{"compound": "tetragonal Ti3GeSi5", "space_group": "I4mm", "method": "SevenNet-l3i5 (machine-learned potential)", "lowest ω_opt(Γ) (< 0 if imaginary) [cm^-1]": 96.80}
{"compound": "Ti2GeAs3", "space_group": "P-4m2", "method": "DFT (PBEsol)", "lowest ω_opt(Γ) (< 0 if imaginary) [cm^-1]": 91.40}